Calculated properties

Crystal  Space group  System  experimental value  Theory  Remark  Result
CdTe  Pbca, orthorhombic  (110)-oriented surface, slab thickness = 9.0 Å  CdTe (zinc blende, F-43m): electron affinity = 4.28 eV (300 K)  HSE  -  electron affinity (EA) 4.03 eV
MgIrGe  P-62m, hexagonal  -  -  r²SCAN  -  E_form -0.49 eV/atom
CoCrAs2  Pmn21, orthorhombic  (100)-oriented surface, slab thickness = 5.2 Å  -  GGA-PBEsol  -  DOS near EF (about ±0.4 eV) 0.802 states/eV per atom; spin polarization ratio near the Fermi energy 9.00 %; largest atomic spin magnetic moment 2.664 Bohr magnetons
Be2Ge2PAs3  C2, monoclinic  tin at the germanium position, 1/8 substitution  -  BLYP  doubtful: it includes the strain energy of another functional's geometry  energy of substitution 0.22 eV
Zr4Ir4FeCoNi2Al4  I-42m  -  -  r²SCAN  -  DOS near EF (about ±0.4 eV) 0.450 states/eV per atom; spin polarization ratio near the Fermi energy 21.20 %; largest atomic spin magnetic moment 1.419 Bohr magnetons
Zr4C2SbS  P-6m2, hexagonal  -  -  GGA-PBEsol  -  frequency of the lowest Γ-point optical mode (negative values denote imaginary frequencies) 90.96 cm^-1
AuAgCuIn  P3m1, trigonal  (11-20)-oriented surface, slab thickness = 6.0 Å  -  r2SCAN+SOC  doubtful: it includes the strain energy of another functional's geometry  surface energy σ 0.69 J/m2
MgY3Pd2CuAl2  Amm2, orthorhombic  (010)-oriented surface, slab thickness = 12.3 Å  -  r²SCAN  -  workfunction 2.93 eV
Mn8N  Fm-3m, cubic  (111)-oriented surface, slab thickness = 16.5 Å  -  BEEF-vdW  doubtful  calculated band gap Eg 0.00 eV
Au2Ag  Pnma, orthorhombic  (100)-oriented surface, slab thickness = 5.8 Å  -  EAM (force field)  -  surface energy σ 1.16 J/m2
Sc3HfCu2  P4mm, tetragonal  -  -  r²SCAN  -  magnetic moment 0.28 μB per atom
MoPt2Si3  Pmc21  neutral Pt-on-Si antisite (next to 2 Mo, 4 Pt and 2 Si), 24-atom cell  -  r2SCAN+SOC  -  DOS near EF (about ±0.4 eV) 0.345 states/eV per atom
V3Mo3Si2  R32, rhombohedral  -  -  r2SCAN+D3(BJ)  -  DOS near EF (about ±0.2 eV) 0.385 states/eV per atom
Ga4NP2As  Cm, monoclinic  tellurium at the phosphorus position (site 2 of 2), 1/8 substitution  -  GGA-PBEsol  -  calculated energy of the lowest unoccupied state relative to the highest occupied state 0.000 eV
wurtz-stannite Ag2CdGeS4  -  vanadium at the silver position, 1/8 substitution  -  PBEsol+DMFT  -  largest long-lived d-shell local moment in the paramagnetic state 3.697 Bohr magnetons; instantaneous d-shell moment (maximum over sites) 3.780 Bohr magnetons
Ca2Cu2Ga  C2/c, monoclinic  (010)-oriented surface, slab thickness = 5.6 Å  -  HSEsol  -  calculated band gap Eg 0.00 eV
Sn2MgO3  Pmn21, orthorhombic  -  -  r²SCAN  -  volume 19.1 Å³ per atom
NaBa3RuO6  R-3c, rhombohedral  cobalt at the ruthenium position, 1/4 substitution  -  r2SCAN+rVV10  not the ground state  total spin magnetic moment of the cell 11 Bohr magnetons; largest atomic spin magnetic moment 1.758 Bohr magnetons
Se  -  film with its surfaces parallel to the (001) planes, ≈11 Å thick, Se → S substitution at the outermost Se sites  -  rev-vdW-DF2  -  DOS near EF (about ±0.2 eV) 0.305 states/eV per atom
CaLaZn  I4mm  -  -  SevenNet-l3i5 (machine-learned potential)  -  Hill-averaged shear modulus GH 10.04 GPa; modulus of elasticity (Hill average) 26.18 GPa; elastic stiffness c11 43.20 GPa; elastic stiffness c12 20.49 GPa; elastic stiffness c13 18.09 GPa; elastic stiffness c33 20.19 GPa
Pt3Ni  Pmmm, orthorhombic  -  -  HSE  -  magnetic moment 0.61 μB per atom
Sc2Te3  Immm, orthorhombic  (010)-oriented surface, slab thickness = 17.3 Å  -  vdW-DF-cx  doubtful: it includes the strain energy of another functional's geometry  surface energy σ 0.46 J/m2
MoCo2Ni  I-4m2  (100) surface, 5.3 Å film  -  HSE  doubtful: it includes the strain energy of another functional's geometry  surface energy σ 2.41 J/m2
Be2Hf  P6/mmm  (11-20) surface, 11.3 Å film  -  optB86b-vdW  -  DOS near EF (about ±0.2 eV) 0.905 states/eV per atom